Computed values

Formula; Symmetry; Case; Method; Remark; Result
AlN (aluminum nitride); -; K-on-Al substitution (KAl), charge +1, spin 3/2, about C3v symmetry, nucleus: N with 4 Al at 1.90 to 1.97 Å and 1 K at 2.92 Å, 3.19 Å from the atom with the most spin; PBEsol on HSE06 geometries; "a state with opposed spins is lower; the ground state is unsure"; "¹⁴N isotropic hyperfine coupling constant 0.16 MHz; ¹⁴N anisotropic hyperfine constant b (A∥ = a + 2b) -0.02 MHz; ¹⁴N quadrupole coupling constant e²qQ/h 0.12 MHz; integrated spin magnetization in the atom's Voronoi volume 0.025 electrons"
h-BN; P63/mmc; Mg on B's site, at the measured lattice, charge 0, spin 1/2, about C1 symmetry, nucleus: N with 2 B at 1.42 to 1.43 Å and 1 Mg at 1.99 Å, with the most spin; PBEsol on HSE06 geometries; -; "¹⁴N isotropic hyperfine coupling constant 35.3 MHz; ¹⁴N anisotropic hyperfine constant b (A∥ = a + 2b) 24.1 MHz; ¹⁴N quadrupole coupling constant e²qQ/h 2.01 MHz; integrated spin magnetization in the atom's Voronoi volume 0.469 electrons"
wurtzite GaN; P63mc; Fe on Ga's site next to interstitial Be, charge +2, spin 5/2, about Cs symmetry, nucleus: N with 3 Ga at 1.94 to 1.96 Å and 1 Fe at 1.96 Å, 1.96 Å from the atom with the most spin; HSE06 hybrid DFT; -; "¹⁴N isotropic hyperfine coupling constant 5.29 MHz; ¹⁴N anisotropic hyperfine constant b (A∥ = a + 2b) 0.98 MHz; ¹⁴N quadrupole coupling constant e²qQ/h -0.54 MHz; EFG asymmetry (V_xx − V_yy)/V_zz 0.31; integrated spin magnetization in the atom's Voronoi volume 0.179 electrons; site-projected net spin of s character (PAW sphere) 0.010 electrons"
β-silicon nitride; P6_3/m, hexagonal; Ge-P pair (GeSi–PSi), charge 0, spin 1/2, about C1 symmetry, nucleus: N with 2 Si at 1.66 to 1.69 Å and 1 Ge at 1.88 Å, 1.88 Å from the atom with the most spin; r²SCAN on HSE06 geometries; "this charge is never the stable one; in a test radical the isotropic part was over 25% off the all-electron value"; "¹⁴N isotropic hyperfine coupling constant 80.9 MHz; ¹⁴N anisotropic hyperfine constant b (A∥ = a + 2b) 6.71 MHz"
MgO (magnesia); -; Ga-N pair (GaMg–NO), charge +1, spin 1/2, about C2v symmetry, nucleus: N with 1 Ga at 1.99 Å and 5 Mg at 2.17 to 2.22 Å, part of the defect and with the most spin; PBEsol on HSE06 geometries; -; "¹⁴N isotropic hyperfine coupling constant 13.2 MHz; ¹⁴N anisotropic hyperfine constant b (A∥ = a + 2b) 30.7 MHz; ¹⁴N quadrupole coupling constant e²qQ/h 5.09 MHz; integrated spin magnetization in the atom's Voronoi volume 0.670 electrons"
sinoite (disilicon dinitride oxide); -; Ni-on-Si substitution (NiSi), charge +1, spin 5/2, about C1 symmetry, nucleus: N with 2 Si at 1.75 Å and 1 Ni at 1.85 Å, 1.85 Å from the atom with the most spin; PBEsol on HSE06 geometries; -; "¹⁴N isotropic hyperfine coupling constant 8.12 MHz; ¹⁴N anisotropic hyperfine constant b (A∥ = a + 2b) 3.33 MHz; ¹⁴N quadrupole coupling constant e²qQ/h 1.25 MHz; integrated spin magnetization in the atom's Voronoi volume 0.632 electrons"
baddeleyite-type hafnia; -; N-Sn pair (NO–SnHf), charge 0, spin 1/2, on the O site with 3 Hf at a mean 2.08 Å, about C1 symmetry, nucleus: N with 1 Sn at 2.06 Å and 2 Hf at 2.16 to 2.19 Å, part of the defect and with the most spin; r²SCAN on HSE06 geometries; "this charge is never the stable one; in a test radical the isotropic part was over 25% off the all-electron value"; "¹⁴N isotropic hyperfine coupling constant 47.8 MHz; ¹⁴N anisotropic hyperfine constant b (A∥ = a + 2b) 38.4 MHz"
sapphire (aluminum oxide); -; N-Zr pair (NO–ZrAl), charge -1, spin 1/2, about C1 symmetry, nucleus: N with 3 Al at 1.83 to 1.92 Å and 1 Zr at 2.06 Å, part of the defect, 2.06 Å from the atom with the most spin; DD-PBE0 on HSE06 geometries; -; "¹⁴N isotropic hyperfine coupling constant -1.64 MHz; ¹⁴N anisotropic hyperfine constant b (A∥ = a + 2b) 0.26 MHz; ¹⁴N quadrupole coupling constant e²qQ/h -1.36 MHz; integrated spin magnetization in the atom's Voronoi volume -0.003 electrons"
anatase (titania); -; Mg-N pair (MgTi–NO), charge 0, spin 1/2, about Cs symmetry, nucleus: N with 1 O at 1.36 Å and 2 Ti at 1.95 to 2.02 Å, part of the defect and with the most spin; DD-PBE0 on HSE06 geometries; -; "¹⁴N isotropic hyperfine coupling constant 21.3 MHz; ¹⁴N anisotropic hyperfine constant b (A∥ = a + 2b) 34.6 MHz; integrated spin magnetization in the atom's Voronoi volume 0.655 electrons"